Calculated properties

* AsOFCl2 (P21/c): r²SCAN+D3(BJ) mean distance between the arsenic site and the 2 closest atoms 1.665 Å